Q: What does r²SCAN+rVV10 give for Ca<sub>2</sub>Bi<sub>10</sub>O<sub>17</sub> (P1)?
A: The shear modulus is 15 GPa and the elastic modulus (E) is 39 GPa.

Task: estimate the r²SCAN result for Cu<sub>3</sub>Mn<sub>3</sub>Te<sub>8</sub> (R-3m).
Answer: shear modulus 15 GPa and elastic modulus (E) 42 GPa

Task: estimate the r²SCAN result for ordered Mg<sub>0.25</sub>Cd<sub>0.25</sub>Zn<sub>0.5</sub>S (I-4).
Answer: shear modulus 26 GPa and elastic modulus (E) 68 GPa

Q: What does GGA-PBEsol give for SrLa<sub>3</sub>Te<sub>4</sub> (Cmmm)?
A: The shear modulus is 26 GPa and the elastic modulus (E) is 68 GPa.

Task: estimate the r²SCAN result for Cs<sub>3</sub>Cu<sub>3</sub>P<sub>2</sub> (R-3m).
Answer: shear modulus 8 GPa and elastic modulus (E) 22 GPa

Q: What does r²SCAN give for Zr2Ga (I4/mcm)?
A: The shear modulus is 60 GPa and the elastic modulus (E) is 152 GPa.

Task: estimate the r²SCAN result for Sm2Ti2O7 (Fd-3m).
Answer: shear modulus 107 GPa and elastic modulus (E) 272 GPa

Task: estimate the r²SCAN+U result for BaCr<sub>2</sub>(P<sub>2</sub>O<sub>7</sub>)<sub>2</sub> (P-1).
Answer: shear modulus 54 GPa and elastic modulus (E) 126 GPa

Task: estimate the r²SCAN result for TaPd (P4/nmm).
Answer: shear modulus 78 GPa and elastic modulus (E) 209 GPa

Task: estimate the r²SCAN result for Y<sub>2</sub>Rh<sub>3</sub>Al (R-3m).
Answer: shear modulus 50 GPa and elastic modulus (E) 135 GPa

Q: What does r²SCAN give for ScHfN (P3m1)?
A: The shear modulus is 72 GPa and the elastic modulus (E) is 185 GPa.

Q: What does r²SCAN+rVV10 give for Li3Ag2 (Cmcm)?
A: The shear modulus is 16 GPa and the elastic modulus (E) is 41 GPa.

Task: estimate the r²SCAN+U result for Li<sub>3</sub>Cu<sub>2</sub>W<sub>4</sub>O<sub>16</sub> (P1).
Answer: shear modulus 50 GPa and elastic modulus (E) 127 GPa

Task: estimate the r²SCAN result for Nb<sub>3</sub>Si<sub>2</sub> (P4/mbm).
Answer: shear modulus 121 GPa and elastic modulus (E) 303 GPa

Q: What does r²SCAN give for Fe5Al8 (I-43m)?
A: The shear modulus is 55 GPa and the elastic modulus (E) is 144 GPa.

Q: What does r²SCAN+rVV10 give for ordered CdTe<sub>0.25</sub>S<sub>0.75</sub> (R3m)?
A: The shear modulus is 15 GPa and the elastic modulus (E) is 42 GPa.

Task: estimate the r²SCAN result for Nb5SiB2 (I4/mcm).
Answer: shear modulus 157 GPa and elastic modulus (E) 384 GPa

Task: estimate the r²SCAN result for Mg<sub>2</sub>Ga<sub>2</sub>Se<sub>2</sub>S<sub>3</sub> (P1).
Answer: shear modulus 21 GPa and elastic modulus (E) 55 GPa

Task: estimate the GGA-PBEsol result for TbTi2Ga4 (I4/mmm).
Answer: shear modulus 63 GPa and elastic modulus (E) 158 GPa

Task: estimate the r²SCAN result for Ti<sub>4</sub>NbC<sub>4</sub> (C2/m).
Answer: shear modulus 160 GPa and elastic modulus (E) 385 GPa

Q: What does r²SCAN give for La<sub>2</sub>CrO<sub>6</sub> (C2/c)?
A: The shear modulus is 37 GPa and the elastic modulus (E) is 100 GPa.

Task: estimate the r²SCAN+U result for Ca<sub>2</sub>CuO<sub>3</sub> (Immm).
Answer: shear modulus 71 GPa and elastic modulus (E) 179 GPa

Task: estimate the r²SCAN result for zircon-type LaVO<sub>4</sub>.
Answer: shear modulus 35 GPa and elastic modulus (E) 95 GPa

Task: estimate the r²SCAN result for Ta3W5 (R-3m).
Answer: shear modulus 103 GPa and elastic modulus (E) 275 GPa

Task: estimate the r²SCAN+D4 result for Bi4SeS2 (R-3m).
Answer: shear modulus 16 GPa and elastic modulus (E) 42 GPa

Task: estimate the GGA-PBEsol result for BaGe<sub>2</sub>O<sub>5</sub> (Cmce).
Answer: shear modulus 59 GPa and elastic modulus (E) 150 GPa

Q: What does r²SCAN give for ZrIrSn (P-62m)?
A: The shear modulus is 69 GPa and the elastic modulus (E) is 183 GPa.

Task: estimate the r²SCAN result for murchisite (Cr<sub>5</sub>S<sub>6</sub>) (P-31c).
Answer: shear modulus 27 GPa and elastic modulus (E) 74 GPa

Task: estimate the r²SCAN result for Fe<sub>4</sub>Al<sub>3</sub>Si (I4/mmm).
Answer: shear modulus 80 GPa and elastic modulus (E) 191 GPa

Q: What does r²SCAN give for Y<sub>3</sub>ScS<sub>6</sub> (Pnnm)?
A: The shear modulus is 44 GPa and the elastic modulus (E) is 113 GPa.

Q: What does r²SCAN+U give for AlCrO<sub>3</sub> (C2/c)?
A: The shear modulus is 75 GPa and the elastic modulus (E) is 196 GPa.

Task: estimate the GGA-PBEsol result for Sc5Ge2Te2 (Cmce).
Answer: shear modulus 48 GPa and elastic modulus (E) 121 GPa